Simulation summary

formula  symmetry  functional  B$_0$ [GPa]
CrZr$_2$N  P$\bar{3}$m1  PET-OMat-S (machine-learned potential)  107
CuRuP  F$\bar{4}$3m  SOGGA  220